Relaxed structures from a DFT study of Cr on Ag's site at the 1/2⟨110⟩ edge dislocation in Ag (Fm-3m)

They can include metastable forms and reference structures, such as a clean host or a free molecule. Learned potentials proposed many of the starting structures, and made any amorphous part.

The defect in the dipole's cell (Ag743Cr, net moment 4 μB), relaxed in PBEsol with the first 500 atoms held:
744
Lattice="44.7243 0 0 0.0742 28.0606 2.4825 0 0 9.93" pbc="T T T"
Ag 2.851 1.278 0.74
Ag 17.828 1.309 0.727
Ag 5.831 1.37 0.713
Ag 8.823 1.406 0.7
Ag 11.834 1.407 0.698
Ag 14.84 1.382 0.706
Ag 26.768 0.944 0.816
Ag 29.738 0.881 0.825
Ag 32.713 0.858 0.827
Ag 35.686 0.871 0.828
Ag 38.652 0.923 0.821
Ag 41.619 1.02 0.801
Ag 23.794 1.052 0.793
Ag 44.594 1.149 0.772
Ag 20.813 1.187 0.76
Ag 2.205 8.219 0.763
Ag 18.615 8.267 0.823
Ag 4.942 8.344 0.886
Ag 15.89 8.344 0.969
Ag 7.666 8.354 1.034
Ag 10.408 8.318 1.119
Ag 13.159 8.323 1.093
Ag 7.291 3.689 1.427
Ag 10.323 3.689 1.405
Ag 13.361 3.683 1.412
Ag 16.388 3.652 1.448
Ag 22.384 3.413 1.539
Ag 1.283 3.509 1.516
Ag 19.396 3.549 1.497
Ag 4.277 3.631 1.471
Ag 36.99 10.206 1.524
Ag 39.812 10.262 1.542
Ag 28.304 3.215 1.581
Ag 31.247 3.175 1.585
Ag 34.188 3.17 1.587
Ag 37.128 3.201 1.586
Ag 25.353 3.294 1.567
Ag 40.073 3.27 1.574
Ag 43.03 3.377 1.551
Ag 42.62 10.367 1.566
Ag 0.684 10.513 1.605
Ag 39.712 17.345 1.584
Ag 3.462 10.659 1.667
Ag 6.243 10.733 1.748
Ag 17.342 10.686 1.708
Ag 42.49 17.479 1.653
Ag 0.55 17.631 1.697
Ag 3.353 17.748 1.724
Ag 6.171 17.817 1.743
Ag 14.646 17.824 1.748
Ag 9.02 10.729 1.817
Ag 11.79 10.718 1.832
Ag 14.562 10.723 1.789
Ag 8.997 17.844 1.758
Ag 11.822 17.844 1.761
Ag 8.808 5.973 2.09
Ag 11.844 5.965 2.076
Ag 14.892 5.957 2.115
Ag 17.975 5.896 2.209
Ag 5.738 5.956 2.161
Ag 41.464 5.625 2.344
Ag 23.972 5.651 2.331
Ag 44.409 5.737 2.311
Ag 21.005 5.773 2.288
Ag 2.676 5.865 2.253
Ag 29.819 5.511 2.363
Ag 32.726 5.492 2.366
Ag 35.631 5.503 2.367
Ag 38.542 5.545 2.361
Ag 26.904 5.562 2.354
Ag 38.371 12.588 2.378
Ag 41.173 12.672 2.41
Ag 43.964 12.809 2.443
Ag 7.437 27.154 2.445
Ag 10.408 27.176 2.444
Ag 13.383 27.163 2.445
Ag 2.026 12.96 2.481
Ag 4.818 13.067 2.527
Ag 40.976 19.775 2.482
Ag 40.269 26.726 2.541
Ag 43.249 26.849 2.509
Ag 1.503 26.981 2.479
Ag 19.326 27.015 2.471
Ag 4.472 27.089 2.455
Ag 16.354 27.112 2.452
Ag 7.614 13.105 2.576
Ag 10.404 13.104 2.605
Ag 13.193 13.098 2.594
Ag 15.985 13.076 2.55
Ag 43.745 19.926 2.555
Ag 1.839 20.052 2.575
Ag 4.688 20.14 2.578
Ag 7.549 20.188 2.581
Ag 10.413 20.203 2.584
Ag 13.275 20.193 2.583
Ag 34.289 26.625 2.573
Ag 37.287 26.649 2.564
Ag 1.36 1.215 3.238
Ag 4.34 1.331 3.207
Ag 19.32 1.252 3.226
Ag 7.325 1.394 3.187
Ag 10.328 1.41 3.181
Ag 13.339 1.399 3.183
Ag 16.335 1.353 3.197
Ag 34.17 7.833 3.171
Ag 37.033 7.854 3.174
Ag 39.893 7.911 3.177
Ag 42.737 8.008 3.181
Ag 0.821 8.142 3.21
Ag 39.749 14.986 3.238
Ag 28.253 0.907 3.305
Ag 31.225 0.865 3.309
Ag 34.2 0.86 3.31
Ag 37.169 0.891 3.308
Ag 25.282 0.993 3.289
Ag 40.134 0.966 3.295
Ag 22.304 1.118 3.26
Ag 43.105 1.082 3.269
Ag 19.987 8.192 3.252
Ag 3.578 8.291 3.299
Ag 42.539 15.107 3.282
Ag 0.601 15.26 3.319
Ag 17.251 8.322 3.375
Ag 6.304 8.363 3.445
Ag 3.395 15.386 3.351
Ag 6.198 15.457 3.383
Ag 9.004 15.478 3.409
Ag 11.808 15.476 3.415
Ag 14.612 15.46 3.395
Ag 0.195 22.325 3.434
Ag 3.134 22.431 3.405
Ag 6.052 22.502 3.391
Ag 8.961 22.537 3.387
Ag 11.866 22.54 3.388
Ag 14.774 22.515 3.392
Ag 14.527 8.338 3.522
Ag 41.941 22.197 3.485
Ag 9.034 8.334 3.572
Ag 11.785 8.315 3.603
Ag 38.895 22.092 3.571
Ag 5.781 3.67 3.93
Ag 8.806 3.692 3.894
Ag 11.843 3.686 3.887
Ag 14.876 3.675 3.91
Ag 23.871 3.349 4.037
Ag 41.549 3.32 4.047
Ag 44.516 3.442 4.017
Ag 20.892 3.481 4.002
Ag 2.778 3.575 3.977
Ag 17.894 3.609 3.955
Ag 38.402 10.228 4.015
Ag 41.218 10.309 4.035
Ag 26.83 3.249 4.058
Ag 29.776 3.19 4.066
Ag 32.718 3.168 4.068
Ag 35.658 3.181 4.069
Ag 38.599 3.23 4.064
Ag 44.016 10.436 4.065
Ag 2.073 10.59 4.115
Ag 41.101 17.405 4.104
Ag 4.852 10.708 4.189
Ag 15.952 10.715 4.233
Ag 43.88 17.557 4.16
Ag 1.949 17.695 4.195
Ag 4.76 17.789 4.216
Ag 7.584 17.835 4.234
Ag 10.41 17.846 4.244
Ag 13.234 17.837 4.239
Ag 43.327 24.556 4.23
Ag 1.575 24.684 4.197
Ag 4.529 24.784 4.176
Ag 7.472 24.844 4.168
Ag 16.298 24.805 4.175
Ag 10.412 24.866 4.168
Ag 13.353 24.854 4.169
Ag 7.633 10.738 4.27
Ag 10.406 10.721 4.314
Ag 13.175 10.72 4.3
Ag 37.328 24.352 4.319
Ag 40.337 24.427 4.273
Ag 16.433 5.937 4.64
Ag 7.278 5.972 4.6
Ag 10.327 5.968 4.559
Ag 13.363 5.963 4.571
Ag 19.499 5.839 4.736
Ag 4.199 5.92 4.693
Ag 28.363 5.532 4.842
Ag 31.273 5.498 4.847
Ag 34.178 5.494 4.849
Ag 37.086 5.52 4.848
Ag 25.441 5.602 4.827
Ag 40.001 5.581 4.837
Ag 22.495 5.708 4.795
Ag 42.932 5.678 4.812
Ag 1.173 5.801 4.769
Ag 39.773 12.623 4.877
Ag 42.57 12.736 4.909
Ag 0.633 12.886 4.944
Ag 39.609 19.711 4.902
Ag 2.988 27.04 4.948
Ag 5.954 27.127 4.931
Ag 14.869 27.143 4.93
Ag 17.839 27.069 4.942
Ag 8.922 27.17 4.926
Ag 11.896 27.174 4.927
Ag 3.421 13.022 4.986
Ag 6.216 13.094 5.035
Ag 42.354 19.851 5.01
Ag 38.779 26.68 5.037
Ag 41.759 26.784 5.008
Ag 44.739 26.916 4.976
Ag 20.815 26.952 4.968
Ag 9.01 13.107 5.078
Ag 11.798 13.101 5.087
Ag 14.588 13.092 5.058
Ag 0.425 19.994 5.052
Ag 3.261 20.101 5.06
Ag 6.118 20.168 5.062
Ag 8.981 20.199 5.065
Ag 11.844 20.201 5.067
Ag 14.705 20.178 5.064
Ag 35.791 26.632 5.053
Ag 44.594 1.149 5.736
Ag 20.813 1.187 5.725
Ag 2.851 1.278 5.705
Ag 17.828 1.309 5.692
Ag 5.831 1.37 5.678
Ag 8.823 1.406 5.665
Ag 11.834 1.407 5.663
Ag 14.84 1.382 5.671
Ag 35.602 7.84 5.655
Ag 38.464 7.878 5.658
Ag 41.318 7.954 5.66
Ag 44.147 8.07 5.673
Ag 2.206 8.219 5.728
Ag 41.145 15.039 5.744
Ag 26.768 0.944 5.781
Ag 29.738 0.881 5.79
Ag 32.713 0.858 5.792
Ag 35.686 0.87 5.793
Ag 38.651 0.923 5.786
Ag 41.619 1.02 5.766
Ag 23.794 1.052 5.758
Ag 18.615 8.267 5.788
Ag 43.932 15.184 5.784
Ag 1.997 15.329 5.818
Ag 4.796 15.429 5.849
Ag 4.942 8.344 5.851
Ag 15.89 8.344 5.934
Ag 7.601 15.472 5.88
Ag 10.407 15.479 5.898
Ag 13.21 15.471 5.89
Ag 43.437 22.262 5.939
Ag 1.668 22.382 5.9
Ag 4.594 22.471 5.879
Ag 7.507 22.523 5.871
Ag 10.414 22.542 5.87
Ag 13.32 22.531 5.872
Ag 16.231 22.489 5.879
Ag 7.666 8.354 5.999
Ag 40.428 22.137 6.005
Ag 10.408 8.318 6.084
Ag 13.159 8.323 6.058
Ag 4.277 3.631 6.436
Ag 7.291 3.689 6.392
Ag 10.324 3.689 6.37
Ag 13.361 3.683 6.378
Ag 16.388 3.652 6.413
Ag 28.304 3.215 6.546
Ag 25.353 3.294 6.532
Ag 40.073 3.27 6.54
Ag 22.384 3.413 6.504
Ag 43.03 3.377 6.516
Ag 1.283 3.509 6.481
Ag 19.396 3.549 6.462
Ag 36.99 10.206 6.489
Ag 39.812 10.262 6.507
Ag 42.62 10.367 6.531
Ag 39.712 17.345 6.549
Ag 31.247 3.175 6.55
Ag 34.188 3.17 6.552
Ag 37.128 3.201 6.55
Ag 0.684 10.512 6.57
Ag 3.462 10.659 6.632
Ag 42.49 17.479 6.618
Ag 8.942 24.859 6.65
Ag 6.243 10.733 6.713
Ag 17.343 10.687 6.673
Ag 0.55 17.631 6.662
Ag 3.353 17.748 6.689
Ag 6.171 17.817 6.708
Ag 8.997 17.844 6.723
Ag 11.822 17.844 6.725
Ag 14.646 17.824 6.713
Ag 41.834 24.489 6.733
Ag 0.092 24.622 6.695
Ag 3.054 24.738 6.667
Ag 6.001 24.819 6.653
Ag 14.825 24.834 6.654
Ag 17.773 24.765 6.664
Ag 11.883 24.864 6.651
Ag 9.02 10.73 6.781
Ag 11.79 10.718 6.797
Ag 14.563 10.723 6.754
Ag 38.835 24.379 6.779
Ag 11.843 5.965 7.041
Ag 5.738 5.956 7.126
Ag 8.807 5.973 7.055
Ag 14.893 5.957 7.08
Ag 2.676 5.865 7.218
Ag 17.974 5.896 7.174
Ag 29.819 5.511 7.328
Ag 32.726 5.492 7.331
Ag 35.631 5.503 7.332
Ag 38.542 5.546 7.326
Ag 26.904 5.562 7.319
Ag 41.464 5.625 7.309
Ag 23.972 5.651 7.296
Ag 44.409 5.737 7.276
Ag 21.005 5.773 7.252
Ag 38.371 12.589 7.343
Ag 41.173 12.673 7.375
Ag 43.964 12.809 7.408
Ag 2.026 12.96 7.446
Ag 40.976 19.775 7.447
Ag 1.503 26.981 7.444
Ag 19.326 27.015 7.436
Ag 4.472 27.089 7.42
Ag 16.354 27.112 7.416
Ag 7.437 27.154 7.41
Ag 10.408 27.176 7.409
Ag 13.383 27.163 7.411
Ag 4.818 13.067 7.492
Ag 7.614 13.105 7.541
Ag 15.985 13.076 7.515
Ag 43.745 19.926 7.52
Ag 1.839 20.052 7.54
Ag 4.688 20.14 7.543
Ag 7.549 20.188 7.546
Ag 10.413 20.203 7.549
Ag 13.275 20.193 7.548
Ag 34.289 26.625 7.538
Ag 37.287 26.649 7.529
Ag 40.269 26.726 7.506
Ag 43.249 26.849 7.474
Ag 10.404 13.104 7.57
Ag 13.192 13.098 7.559
Ag 10.327 1.41 8.146
Ag 13.339 1.398 8.148
Ag 34.17 7.833 8.136
Ag 37.033 7.854 8.139
Ag 39.893 7.911 8.141
Ag 42.737 8.008 8.146
Ag 22.304 1.118 8.225
Ag 43.105 1.082 8.234
Ag 1.36 1.215 8.203
Ag 4.34 1.331 8.172
Ag 19.32 1.252 8.191
Ag 7.325 1.394 8.152
Ag 16.335 1.353 8.162
Ag 0.821 8.142 8.175
Ag 19.987 8.192 8.217
Ag 39.749 14.986 8.203
Ag 42.539 15.107 8.247
Ag 28.253 0.907 8.27
Ag 31.225 0.865 8.274
Ag 34.2 0.86 8.275
Ag 37.169 0.891 8.273
Ag 25.282 0.993 8.254
Ag 40.134 0.966 8.26
Ag 3.578 8.291 8.264
Ag 17.251 8.322 8.34
Ag 0.601 15.26 8.284
Ag 3.395 15.386 8.316
Ag 6.198 15.457 8.348
Ag 6.304 8.363 8.41
Ag 9.004 15.478 8.374
Ag 11.808 15.476 8.38
Ag 14.612 15.46 8.36
Ag 41.941 22.198 8.45
Ag 0.196 22.325 8.399
Ag 3.134 22.43 8.37
Ag 6.052 22.502 8.356
Ag 8.961 22.537 8.352
Ag 11.866 22.54 8.353
Ag 14.774 22.515 8.357
Ag 9.034 8.333 8.537
Ag 14.527 8.338 8.487
Ag 38.895 22.092 8.536
Ag 11.785 8.315 8.568
Ag 2.778 3.575 8.942
Ag 17.894 3.609 8.92
Ag 5.782 3.67 8.895
Ag 8.805 3.692 8.86
Ag 11.843 3.686 8.852
Ag 14.877 3.675 8.874
Ag 26.83 3.249 9.023
Ag 29.776 3.19 9.031
Ag 32.718 3.168 9.033
Ag 35.658 3.181 9.034
Ag 38.599 3.23 9.029
Ag 23.871 3.349 9.002
Ag 41.55 3.319 9.012
Ag 44.516 3.442 8.982
Ag 20.893 3.481 8.967
Ag 38.402 10.228 8.98
Ag 41.218 10.309 9
Ag 44.016 10.436 9.03
Ag 2.073 10.59 9.08
Ag 41.101 17.405 9.068
Ag 43.88 17.557 9.124
Ag 4.529 24.783 9.141
Ag 7.472 24.844 9.133
Ag 16.298 24.805 9.14
Ag 10.413 24.866 9.133
Ag 13.353 24.854 9.134
Ag 4.852 10.708 9.154
Ag 7.633 10.737 9.235
Ag 15.952 10.715 9.198
Ag 1.949 17.695 9.159
Ag 4.761 17.789 9.18
Ag 7.584 17.835 9.198
Ag 10.41 17.847 9.208
Ag 13.234 17.837 9.203
Ag 40.337 24.427 9.238
Ag 43.327 24.556 9.195
Ag 1.575 24.684 9.162
Ag 10.405 10.721 9.279
Ag 13.175 10.721 9.265
Ag 37.328 24.352 9.284
Ag 10.328 5.968 9.524
Ag 13.363 5.963 9.535
Ag 16.434 5.937 9.606
Ag 7.278 5.973 9.566
Ag 1.173 5.801 9.734
Ag 19.5 5.839 9.701
Ag 4.199 5.92 9.658
Ag 28.363 5.532 9.807
Ag 31.273 5.498 9.812
Ag 34.178 5.494 9.814
Ag 37.086 5.52 9.813
Ag 25.441 5.602 9.792
Ag 40.001 5.581 9.802
Ag 22.495 5.708 9.76
Ag 42.932 5.678 9.777
Ag 39.773 12.623 9.842
Ag 42.57 12.736 9.874
Ag 0.633 12.886 9.909
Ag 39.609 19.711 9.866
Ag 44.739 26.916 9.94
Ag 2.988 27.04 9.912
Ag 20.815 26.952 9.932
Ag 5.954 27.127 9.895
Ag 14.869 27.143 9.894
Ag 17.839 27.069 9.906
Ag 8.921 27.17 9.89
Ag 11.896 27.174 9.892
Ag 3.421 13.022 9.951
Ag 6.216 13.094 10
Ag 9.01 13.106 10.043
Ag 14.588 13.092 10.023
Ag 42.354 19.851 9.974
Ag 0.425 19.994 10.016
Ag 3.261 20.101 10.024
Ag 6.118 20.168 10.026
Ag 8.981 20.199 10.029
Ag 11.844 20.201 10.031
Ag 14.705 20.178 10.028
Ag 35.791 26.632 10.017
Ag 38.779 26.68 10.001
Ag 41.759 26.784 9.972
Ag 11.798 13.101 10.052
Ag 35.602 7.84 10.62
Ag 38.464 7.878 10.623
Ag 41.318 7.954 10.625
Ag 44.147 8.07 10.638
Ag 41.145 15.039 10.708
Ag 43.932 15.184 10.748
Ag 1.997 15.329 10.782
Ag 4.796 15.429 10.813
Ag 7.601 15.472 10.844
Ag 4.595 22.471 10.843
Ag 7.507 22.523 10.835
Ag 10.414 22.542 10.834
Ag 13.32 22.531 10.836
Ag 16.231 22.489 10.843
Ag 10.406 15.479 10.862
Ag 13.21 15.471 10.854
Ag 43.437 22.262 10.903
Ag 1.668 22.382 10.864
Ag 40.428 22.137 10.969
Ag 3.054 24.739 11.631
Ag 6.002 24.819 11.617
Ag 14.825 24.834 11.618
Ag 17.773 24.765 11.628
Ag 8.943 24.859 11.614
Ag 11.883 24.864 11.615
Ag 38.835 24.379 11.743
Ag 41.834 24.489 11.697
Ag 0.092 24.622 11.659
Ag 21.371 8.113 0.734
Ag 28.517 10.224 1.528
Ag 31.339 10.193 1.512
Ag 34.164 10.188 1.512
Ag 25.702 10.291 1.552
Ag 22.903 10.407 1.585
Ag 20.121 10.562 1.635
Ag 25.839 17.373 1.574
Ag 23.058 17.515 1.648
Ag 20.272 17.664 1.697
Ag 17.466 17.768 1.725
Ag 32.774 19.719 2.15
Ag 30.027 19.7 2.208
Ag 35.521 19.691 2.205
Ag 32.76 12.557 2.338
Ag 35.565 12.558 2.349
Ag 27.301 19.697 2.349
Ag 38.247 19.675 2.345
Ag 27.154 12.613 2.384
Ag 29.957 12.57 2.351
Ag 24.357 12.708 2.42
Ag 21.568 12.854 2.458
Ag 18.779 12.996 2.5
Ag 24.573 19.804 2.484
Ag 25.291 26.754 2.535
Ag 22.306 26.884 2.502
Ag 21.803 19.959 2.551
Ag 18.984 20.079 2.572
Ag 16.135 20.155 2.579
Ag 31.277 26.63 2.572
Ag 28.276 26.666 2.561
Ag 31.308 7.837 3.17
Ag 25.595 7.934 3.178
Ag 28.447 7.868 3.173
Ag 22.768 8.043 3.196
Ag 31.373 14.935 3.153
Ag 34.161 14.929 3.152
Ag 36.953 14.932 3.188
Ag 25.789 15.015 3.239
Ag 28.581 14.952 3.187
Ag 23 15.146 3.287
Ag 20.212 15.297 3.324
Ag 17.415 15.407 3.36
Ag 20.631 22.357 3.43
Ag 17.692 22.454 3.403
Ag 23.609 22.23 3.48
Ag 26.656 22.114 3.57
Ag 29.733 22.07 3.655
Ag 32.777 22.068 3.68
Ag 35.818 22.06 3.654
Ag 32.77 17.315 3.92
Ag 35.541 17.3 3.949
Ag 27.108 10.249 4.022
Ag 29.927 10.204 4.001
Ag 32.751 10.189 3.993
Ag 35.578 10.194 3.999
Ag 24.301 10.342 4.049
Ag 27.223 17.331 4.027
Ag 30.001 17.311 3.951
Ag 38.321 17.309 4.024
Ag 21.511 10.483 4.09
Ag 24.444 17.437 4.104
Ag 18.733 10.634 4.151
Ag 21.666 17.593 4.159
Ag 18.87 17.723 4.194
Ag 16.057 17.801 4.22
Ag 22.226 24.589 4.223
Ag 19.253 24.715 4.192
Ag 31.259 24.347 4.347
Ag 34.299 24.343 4.347
Ag 28.229 24.369 4.317
Ag 25.218 24.456 4.268
Ag 31.397 19.714 4.647
Ag 34.149 19.711 4.646
Ag 28.555 12.586 4.849
Ag 31.359 12.561 4.825
Ag 34.163 12.555 4.823
Ag 36.968 12.568 4.845
Ag 28.662 19.686 4.756
Ag 36.886 19.673 4.751
Ag 25.754 12.653 4.885
Ag 22.961 12.777 4.922
Ag 25.941 19.735 4.908
Ag 20.175 12.93 4.96
Ag 17.383 13.045 5.007
Ag 23.195 19.885 5.008
Ag 20.399 20.025 5.048
Ag 26.782 26.702 5.034
Ag 23.798 26.817 5.001
Ag 17.562 20.122 5.058
Ag 29.774 26.642 5.051
Ag 32.783 26.624 5.056
Ag 29.977 14.939 5.65
Ag 32.767 14.932 5.63
Ag 35.556 14.927 5.649
Ag 29.876 7.849 5.654
Ag 32.739 7.832 5.652
Ag 27.019 7.895 5.659
Ag 24.178 7.983 5.667
Ag 21.371 8.113 5.698
Ag 27.185 14.973 5.697
Ag 38.351 14.95 5.695
Ag 24.393 15.074 5.748
Ag 21.606 15.224 5.788
Ag 18.815 15.36 5.825
Ag 16.014 15.44 5.86
Ag 22.113 22.296 5.934
Ag 19.158 22.41 5.897
Ag 25.122 22.167 6.002
Ag 28.196 22.082 6.1
Ag 37.353 22.066 6.101
Ag 31.258 22.068 6.156
Ag 34.294 22.063 6.157
Ag 31.384 17.314 6.414
Ag 34.154 17.309 6.409
Ag 28.516 10.224 6.493
Ag 31.34 10.192 6.478
Ag 34.164 10.189 6.477
Ag 25.703 10.291 6.517
Ag 22.903 10.406 6.55
Ag 28.607 17.311 6.479
Ag 36.93 17.296 6.466
Ag 20.122 10.563 6.6
Ag 25.837 17.371 6.562
Ag 23.057 17.515 6.62
Ag 20.271 17.664 6.661
Ag 17.466 17.768 6.691
Ag 23.719 24.521 6.727
Ag 20.736 24.656 6.688
Ag 32.779 24.345 6.833
Ag 35.816 24.342 6.819
Ag 26.722 24.4 6.777
Ag 29.742 24.352 6.818
Ag 32.772 19.718 7.114
Ag 30.026 19.702 7.173
Ag 35.521 19.691 7.17
Ag 29.957 12.57 7.316
Ag 32.76 12.557 7.303
Ag 35.565 12.558 7.314
Ag 27.301 19.683 7.322
Ag 38.247 19.675 7.31
Ag 27.155 12.616 7.35
Ag 24.357 12.708 7.386
Ag 21.568 12.854 7.423
Ag 24.573 19.807 7.448
Ag 18.78 12.997 7.465
Ag 21.803 19.96 7.517
Ag 18.983 20.079 7.537
Ag 16.135 20.155 7.544
Ag 31.276 26.629 7.537
Ag 28.276 26.665 7.527
Ag 25.291 26.753 7.501
Ag 22.306 26.884 7.467
Ag 31.307 7.837 8.135
Ag 25.595 7.935 8.144
Ag 28.447 7.869 8.138
Ag 31.37 14.936 8.118
Ag 34.16 14.929 8.117
Ag 22.768 8.043 8.161
Ag 36.953 14.932 8.153
Ag 25.793 15.028 8.208
Ag 28.577 14.963 8.158
Ag 23.001 15.146 8.251
Ag 20.213 15.298 8.289
Ag 17.416 15.407 8.325
Ag 23.608 22.231 8.446
Ag 20.63 22.358 8.394
Ag 17.692 22.455 8.368
Ag 26.656 22.109 8.534
Ag 29.735 22.071 8.62
Ag 32.775 22.067 8.644
Ag 35.818 22.06 8.619
Ag 29.988 17.312 8.917
Ag 32.773 17.315 8.885
Ag 35.543 17.3 8.914
Ag 29.927 10.206 8.966
Ag 32.752 10.189 8.958
Ag 35.578 10.194 8.964
Ag 24.301 10.344 9.014
Ag 27.108 10.252 8.987
Cr 27.223 17.335 8.991
Ag 38.322 17.309 8.989
Ag 21.511 10.483 9.055
Ag 18.733 10.634 9.116
Ag 24.458 17.435 9.067
Ag 21.664 17.594 9.124
Ag 18.868 17.723 9.16
Ag 16.056 17.801 9.185
Ag 25.22 24.452 9.233
Ag 22.225 24.59 9.188
Ag 19.252 24.715 9.157
Ag 31.261 24.349 9.312
Ag 34.298 24.342 9.312
Ag 28.229 24.366 9.281
Ag 31.396 19.714 9.612
Ag 34.148 19.709 9.61
Ag 28.66 19.675 9.721
Ag 36.885 19.673 9.716
Ag 28.555 12.589 9.814
Ag 31.359 12.561 9.789
Ag 34.163 12.555 9.788
Ag 36.968 12.568 9.81
Ag 25.755 12.657 9.85
Ag 22.961 12.777 9.886
Ag 20.174 12.93 9.926
Ag 25.943 19.725 9.866
Ag 17.383 13.045 9.971
Ag 23.197 19.884 9.973
Ag 20.4 20.025 10.012
Ag 17.562 20.122 10.024
Ag 29.773 26.642 10.016
Ag 32.783 26.625 10.021
Ag 26.783 26.701 9.998
Ag 23.799 26.815 9.966
Ag 29.877 7.849 10.618
Ag 32.739 7.832 10.617
Ag 27.019 7.896 10.623
Ag 24.178 7.984 10.632
Ag 29.979 14.939 10.615
Ag 32.767 14.932 10.595
Ag 35.557 14.927 10.614
Ag 38.352 14.95 10.66
Ag 27.186 14.987 10.655
Ag 24.393 15.073 10.712
Ag 21.607 15.224 10.753
Ag 16.014 15.439 10.825
Ag 18.815 15.359 10.789
Ag 22.114 22.295 10.898
Ag 19.158 22.41 10.861
Ag 25.122 22.165 10.967
Ag 28.2 22.083 11.065
Ag 31.257 22.068 11.121
Ag 34.294 22.063 11.12
Ag 37.353 22.066 11.066
Ag 28.609 17.316 11.419
Ag 31.385 17.316 11.373
Ag 34.155 17.309 11.375
Ag 36.93 17.296 11.43
Ag 26.722 24.4 11.742
Ag 23.719 24.522 11.692
Ag 20.737 24.655 11.653
Ag 32.779 24.345 11.798
Ag 35.816 24.342 11.783
Ag 29.743 24.353 11.783
